We ran r2SCAN with HSE06 band edges on C on Y's site in cubic Y2O3 (Ia-3) (site 24d at 0.28 0 0.25) and found that its no. of unpaired e⁻ (charge +1) is 0.00, its no. of unpaired e⁻ (charge -1) is 0.00, its no. of unpaired e⁻ (charge -2) is 1 and its no. of unpaired e⁻ (charge -3) is 0.00. We ran r2SCAN+rVV10 on GaSe2 (Pm, monoclinic) and found that its area-normalized exfoliation energy is 21.0 meV/Å^2, its energy per atom required to isolate a layer from the bulk is 92 meV per atom, its vacuum level shift ΔE_vac across the layer is 0.03 eV and its layer thickness between outermost atomic planes is 3.27 angstrom. When the random-alloy phase of CaVxRh1−xO3 (x = 0.25) (Pnma, orthorhombic) is calculated with r2SCAN+U, the average volume per atom is 11 Å³ per atom. When Gd3RuO7 (Cmc21) is calculated with r2SCAN, the calculated VBM–CBM gap is 0.9 eV. We ran r2SCAN with HSE06 band edges on Al_C in LiCa2C3H (P4/mbm, tetragonal) (site 4g at 0.36 0.86 0, in the growth that favours it most) and found that its defect formation energy at the valence band maximum (q = -1) is 4.54 eV. We ran r2SCAN on the (100) BaLu2O4 surface (Pnma, orthorhombic) (terminated by half a layer of Ba, with O beneath) and found that its directionally averaged tensile surface stress is 0.9 N/m. When the (100) theta-CuGa2 surface (terminated by half a layer of Ga, with Cu beneath) is calculated with r2SCAN, the surface energy is 1.0 J/m2. We ran HSE06 on the (105) surface of Ba3In2O5F2 (I4/mmm) (ending in half a plane of BaIn2O2 over Ba, from the bulk band edges) and found that its valence band maximum below the vacuum level is 3.9 eV.